First-principles data

formula & space group & case & method & remark & result & experimental value \\
\hline
ordered MgS0.25Se0.5Te0.25 & C2/m & - & DFT-PBEsol & - & lowest optical phonon at the zone centre (negative if imaginary) 82.16 cm⁻¹ & - \\
Sr2Ir3Ag & R-3m & - & DFT-PBEsol & - & resistivity times mean free path, ρλ (in the basal plane) 10.53 10⁻¹⁶ Ω m²; resistivity times mean free path, ρλ (along c) 35.40 10⁻¹⁶ Ω m²; Poisson's ratio (Hill average) 0.348; longitudinal speed of sound in a polycrystal 3.960 km/s; transverse speed of sound in a polycrystal 1.913 km/s; elastic Debye temperature 238.7 K & - \\
Mo6PtCu & Pm-3 & - & BEEF-vdW & - & calculated band gap 0.00 eV & - \\
Li5GaO4 & P2/m & - & DFT (LDA) & doubtful & hole mass (harmonic mean over directions) 1.397 m_e & - \\
MgMoIr2 & P4/mmm & - & DFT-r2SCAN & - & elastic Debye temperature 398.3 K & - \\
hcp Hf & P63/mmc & +1% biaxial strain in the (10-10) plane & DFT-r2SCAN & - & lowest optical phonon at the zone centre (negative if imaginary) 84.66 cm⁻¹; electron-phonon coupling constant λ 0.391; electrons' mean free path at 300 K 5.321 nm & unstrained Hf (P63/mmc): electron–phonon coupling constant 0.34 (empirical, from tunnelling, Tc and specific heat) \\
CaAu4Sb2 & R-3m & - & DFT (LDA) & doubtful: it includes the strain energy of another functional's geometry & formation energy -0.29 eV/atom & - \\
pseudocubic Si3P4 & P-43m & - & DFT (LDA) & - & calculated band gap 0.29 eV & - \\
KNbO2 & R3m & - & DFT-r2SCAN & - & mean electron effective mass 0.71 m_e & - \\
WMo5 & C2/m & - & DFT-PBEsol & - & lowest optical phonon at the zone centre (negative if imaginary) 147.1 cm⁻¹ & - \\
YLu3O8 & Cm & - & DFT-HSE06 & - & lattice constant a 13.33 Å; lattice constant b 3.614 Å; lattice constant c 6.776 Å; density 8.306 g/cm³; mean distance to the nearest neighbour 1.959 Å; β of the conventional cell 114.6 ° & - \\
LuCuGe & P63mc & - & PET-OMAD-S (machine-learned potential) & - & bulk modulus 98 GPa & - \\
Fe2Pt3Mn & C2/m & - & r2SCAN+rVV10 & not the ground state & volume 14.1 Å³/atom & - \\
BaPb2O3 & Immm & - & r2SCAN+rVV10 & - & hole mass (harmonic mean over directions) 0.383 m_e & - \\
Mg3Pd2In & P4/mmm & - & DFT-HSE06 & doubtful: it includes the strain energy of another functional's geometry & formation energy -0.64 eV/atom & - \\
Ba2AuCuAl6 & R-3m & - & DFT-PBEsol & - & formation energy -0.25 eV/atom & - \\
MgTe & F-43m & +4.5% shear strain between [001] and [110] & DFT-r2SCAN & - & mean distance to the nearest neighbour 2.786 Å; shortest distance from Te to its first shell of neighbours 2.786 Å; longest distance from Te to its first shell of neighbours 2.816 Å & - \\
CoNi3Al2 & P2/m & - & DFT-HSE06 & - & density of states within about 0.2 eV of the Fermi level 0.269 states/eV per atom; spin polarisation near the Fermi level -1.39 %; largest spin moment on one atom 2.223 μB & - \\
ordered KSrAs0.5P0.5 & P-4m2 & - & DFT-r2SCAN & - & static dielectric constant 9.1 & - \\
HfSiO4 & I41/amd & +2% (110) biaxial strain & DFT-r2SCAN & - & lowest optical phonon at the zone centre (negative if imaginary) 140.3 cm⁻¹ & - \\
CsRbLi2Br2Cl2 & Amm2 & - & WC & - & calculated band gap 4.38 eV & - \\
BaSr2Bi2 & P-3m1 & - & mTASK & - & mean electron effective mass 0.71 m_e & - \\
TaZnGaAl & I-4m2 & - & SCAN & - & density of states within about 0.2 eV of the Fermi level 0.311 states/eV per atom; mean Fermi velocity 6.112 10⁵ m/s & - \\
Al2B3N5 & Imm2 & -2% biaxial strain in the (001) plane & DFT-r2SCAN & - & lowest optical phonon at the zone centre (negative if imaginary) 246.9 cm⁻¹; mean lattice thermal conductivity at 300 K 125.4 W/(m K); mean lattice thermal conductivity at 300 K with a single isotope of each element 130.8 W/(m K) & - \\
ordered TaZrGe0.5Si0.5 & P4mm & - & HISS+SOC & - & calculated band gap 0.00 eV & - \\
Ge5SiN8 & F-43m & - & rSCAN & - & mean electron effective mass 0.36 m_e & - \\
CaLuTeSe & R3m & - & PET-OMat-S (machine-learned potential) & - & volume 26.8 Å³/atom & - \\
BiInSb2Se6 & Imm2 & - & DFT-PBEsol & - & volume 25.4 Å³/atom & - \\
LaAu2Si2 & I4/mmm & - & DFT-PBEsol & - & density of states within about 0.2 eV of the Fermi level 0.265 states/eV per atom & - \\
CaZn2Al2 & P4/nmm & - & PET-OMat-S (machine-learned potential) & - & volume 19.7 Å³/atom & - \\
NiCu3Ag & Cm & - & DFT-r2SCAN & - & density of states within about 0.4 eV of the Fermi level 0.488 states/eV per atom; highest zone-centre vibration of the computed cell 228.4 cm⁻¹; energy of mixing from NiCu4 and NiAg4 in the I4/m structure 69.45 meV/atom & - \\
CoGaSn & F-43m & - & DFT (LDA) & - & formation energy -0.20 eV/atom & - \\